First-principles data

1. H-terminated Si(001)-(2×1) apart from the reaction site, with one subsurface Ga atom directly below the reaction site, reaction Si2H6(g) → SiH3* + SiH3* (dissociative adsorption) at the two atoms of one dimer (bare Si and bare Si), in-plane supercell area 2.36 nm²: HSE06-D3(BJ)//r2SCAN+rVV10 (remark: r2SCAN+rVV10 missed its lab check on barriers) activation energy with respect to the adsorbed reactant 0.55 eV, apparent barrier referenced to separated reactants -0.08 eV, reverse barrier 1.96 eV, overall energy barrier (largest rise from any state to a later one) 0.55 eV
2. HiPr-amd adsorbed on Co(0001), HiPr-amd: N,N'-diisopropylacetamidine: optB88-vdW//rev-vdW-DF2 (remark: the same calculation in rev-vdW-DF2 missed its lab check) binding energy to the surface (negative if bound) -1.56 eV, formation energy taking CH4(g), NH3(g) and H2(g) as reference states 5.07 eV
3. amorphous indium gallium zinc oxide with an atomic ratio of In:Ga:Zn = 5:1:3, O atom (bonded to 1 In and 2 Zn; to 2 In and 2 Zn without the defect; 3.23 Å from the defect) at interstitial H (charge -1; as a hydroxyl; nearest metals Zn at 2.7 Å, In at 2.8 Å, In at 2.8 Å, In at 2.8 Å and Zn at 2.9 Å): r²SCAN (remark: such values missed their lab check; a learned potential made the glass; it may ionize in a larger cell; metals trap two of the electrons, and in HSE06 such forms are almost never as stable as charge +1; includes a lasting rearrangement of the glass; the sign means little, as η is near 1) ¹⁷O quadrupole coupling constant (C_Q) 4.03 MHz, ηQ 0.93
4. gas-phase dissociation Rh(MeCp) → Rh + MeCp: B2GP-PLYP-D3(BJ)//ωB97X-D3(BJ) (remark: not checked against measurements; a ground state's spin is unsure; an atom's spin-orbit lowering may be too small) BDE at 0 K 3.15 eV
5. interfacial Al at coincident Cu(111)/Mo(110), interfacial solute density of one atom per 1.11 nm², 10:8 surface cells in coincidence at 5.3°, molybdenum layer strained by 0.3% and -1.7%: RPBE (remark: the same calculation in r2SCAN missed its lab check; an idealized interface, with no sites tried inside the Mo; the conductor would break within itself first) solute-induced change in the work of separation per solute atom in the Rice-Wang model, solute on the Cu side after fracture (negative = embrittling) 0.20 eV
6. tetragonal perovskite BaTiO3, Sn incorporated on the Ba sublattice (Sn_Ba): DD-RSH-CAM (remark: the perfect host is probably unstable at 0 K) nearest-neighbour Sn–O distance, charge state +2 2.04 Å, displacement of Sn from the lattice site in charge state +2 0.95 Å, nearest-neighbour Sn–O distance, charge state +1 2.10 Å, displacement of Sn from the lattice site in charge state +1 0.84 Å, nearest-neighbour Sn–O distance, charge state 0 2.25 Å, displacement of Sn from the lattice site in charge state 0 0.59 Å
7. amorphous In-Ga-Zn oxide (In:Ga:Zn = 1:4:1), In atom (neighbours O at 2.09, 2.14, 2.24, 2.25, 2.37 and 2.39 Å; nearest metal Ga at 3.14 Å; 4.68 Å from the defect) at an O vacancy (charge +1; the missing O was bonded to 1 In, 2 Ga and 1 Zn; nearest metals Ga at 1.8 Å, In at 2.3 Å, Zn at 2.7 Å, Ga at 2.8 Å and Zn at 3.2 Å): r²SCAN (remark: a learned potential made the glass; this form is never the stable one in HSE06) s-orbital spin population in the atom's PAW sphere 0.003 electrons, p spin population ρp inside the atom's PAW sphere 0.000 electrons, d spin density integrated over the atom's PAW sphere 0.000 electrons
8. pair of neutral Ga and Ir atoms in vacuum, lowest electronic state found, relative to the separated-atom limit: scalar-relativistic CCSD(T) (remark: not checked against measurements) E_int at R = 0.9 Å 288.2 eV
9. Si(110), with one H on each top Si atom, reaction Si-H* + SiCl4 → Si-SiCl3* + HCl, 1.25 nm² cell, gas at 10 Pa: transition-state theory on ωB97M-V//r2SCAN+rVV10 (remark: r2SCAN+rVV10 missed its lab check on sticking probabilities; with estimated vibrations) base-10 logarithm of the per-site net rate in s⁻¹ at 150 °C, assuming no competing reactions -32.9, base-10 logarithm of the per-site net rate in s⁻¹ at 250 °C, assuming no competing reactions -26.5, base-10 logarithm of the per-site net rate in s⁻¹ at 350 °C, assuming no competing reactions -22.2, base-10 logarithm of the per-site net rate in s⁻¹ at 450 °C, assuming no competing reactions -19.1
10. amorphous In-Ga-Zn oxide (In:Ga:Zn = 1:3:2), O atom (bonded to 2 In and 1 Ga; to 2 In, 1 Ga and 1 Zn without the defect; 3.18 Å from the defect) at interstitial H (charge -1; as a hydroxyl; nearest metals Ga at 2.5 Å, Zn at 2.5 Å, Ga at 2.6 Å, In at 3.0 Å and Zn at 3.4 Å): HSE06 on r2SCAN geometries (remark: such values missed their lab check; a learned potential made the glass; metals trap two of the electrons, and in HSE06 such forms are almost never as stable as charge +1) ¹⁷O quadrupole coupling constant (C_Q) 5.40 MHz
11. tetragonal CaPtAs (I41md, No. 109), r2SCAN-relaxed structure: r2SCAN + Boltzmann transport with a constant relaxation time (remark: this method missed its lab check on Hall coefficients for a constant mean free path; a component's sign depends on the scattering that is assumed; so anisotropic that a polycrystal's value can lie far from the mean) ordinary Hall effect (OHE) coefficient in a weak a-axis magnetic field at 295 K (negative for electrons) 5.24 ×10⁻¹⁰ m³/C, weak-field ordinary Hall constant at 295 K for a c-axis field (positive if hole-like) -0.394 ×10⁻¹⁰ m³/C, ordinary ⟨RH⟩ (295 K, B → 0, orientation average) 3.36 ×10⁻¹⁰ m³/C
12. B19 MoPt: RPBE + Boltzmann transport (remark: the same calculation in r2SCAN missed its lab check) ρa(673 K), phonon-limited 45.6 μΩ·cm, electrical resistivity due to phonon scattering at 673 K, current along b 40.2 μΩ·cm, phonon-limited electrical resistivity along c at 673 K 82.4 μΩ·cm, phonon-limited electrical resistivity at 673 K, averaged over directions 50.9 μΩ·cm
13. CrB-type YSi, at the r2SCAN equilibrium geometry, lattice constants ordered c < a < b: r2SCAN with spin–orbit coupling + Boltzmann transport with a constant mean free path (remark: the same calculation in r2SCAN missed its lab check; so anisotropic that a polycrystal's value can lie far from the mean) ordinary Hall effect (OHE) coefficient in a weak a-axis magnetic field at 295 K (negative for electrons) 0.278 ×10⁻¹⁰ m³/C, weak-field ordinary Hall coefficient at 295 K with the magnetic field along the b axis 2.44 ×10⁻¹⁰ m³/C, weak-field ordinary Hall constant at 295 K for a c-axis field (positive if hole-like) 1.01 ×10⁻¹⁰ m³/C, ordinary ⟨RH⟩ (295 K, B → 0, orientation average) 1.25 ×10⁻¹⁰ m³/C
14. S substituting for Si at the Σ11 (113)[1-10] symmetric tilt grain boundary in fluorite CoSi2, solute coverage 2.13 atoms/nm²: PBEsol + Landauer transport (remark: the same calculation in r2SCAN missed its lab check on pure metals' clean boundaries; may not be converged) segregation-induced change in GB specific resistance 0.67 fΩ m², resistance-area product 2.55 fΩ m², average electron reflection coefficient 67.3 %, G/A (Landauer) 0.2644 ×10¹⁵ S/m²
15. tetragonal TiAl3 (I4/mmm, No. 139), Li dissolved, rich conditions defined by equilibrium with the elemental solids or by vacancy formation energies falling to zero, other intermetallic or compound phases disregarded: r²SCAN (remark: this method missed its lab check; this route is in doubt) Ti-rich equilibrium activation enthalpy of diffusion via V_Al, with its most stable site as the zero of energy 2.98 eV, activation energy for Al-vacancy-mediated diffusion at equilibrium under Al-rich conditions, referenced to the most stable site 4.84 eV
16. cubic Ir (Fm-3m, No. 225), unsupported (100) film with a thickness of 0.39 nm, made, number of atomic layers N = 2: RPBE on rescaled r2SCAN geometries (remark: not checked against measurements; the relaxation wasn't fully converged) E − E_bulk per atom at 0 K 1.238 eV atom⁻¹, energy relative to bulk, normalised to the nominal surface area (T = 0 K) 2.62 J/m^2